Simulation summary

| compound | symmetry | system | method | remark | result |
|---|---|---|---|---|---|
| O vacancy with added F near the interface of orthorhombic Hf0.5Zr0.5O2(100) on amorphous SiO2 | - | z = 0.6 Å into amorphous SiO2, with z = 0 at interface 1 | HSE | one site in one model | net spin magnetic moment in charge state +1 0.00 μB; shortest bond length of the F atom, to Si, charge state +1 1.609 Å; IAO charge on the fluorine atom (q = +1) -0.51 e |
| otherwise H-covered diamond(111) surface | - | reaction BH2* → BH* + H* (decomposition of an adsorbed fragment; the group's H moves to a surface C atom that is two bonds from its site) at two neighbouring top atoms (C-BH2 and bare C), in-plane supercell area of 0.88 nm² | r2SCAN+rVV10 | - | saddle-point distance R(H···C) of the bond formed in the reaction 1.48 Å; saddle-point distance R(B···H) of the bond broken in the reaction 1.46 Å; imaginary wavenumber of the transition state (lower limit) 1484 cm^-1 |
| orthorhombic TiGe2 | Fddd, #70 | cleavage along the (001) plane, C54 phase, b < a < c, cleaved at the 2.19 Å interlayer spacing, both surfaces terminated by Ti and Ge | r²SCAN | not checked against measurements | rigid W_sep (both faces together, unrelaxed) 3.46 J m⁻²; theoretical cohesive strength for rigid-block separation 29.2 GPa; critical opening δc at peak cohesive stress 0.6 Å; unrelaxed cleavage energy per broken bond 0.78 eV |
| α-cristobalite SiO2(101) bearing 2.4 OSiMe3 groups and 2.4 OH groups per nm² | - | reaction O-H* + AlMe3 → O-AlMe2* + CH4 (first ligand exchange), in-plane supercell area of 1.63 nm² | rev-vdW-DF2//r2SCAN+rVV10 | not checked against measurements; includes a rearrangement after desorption | desorption energy E_des of the gaseous product -0.21 eV |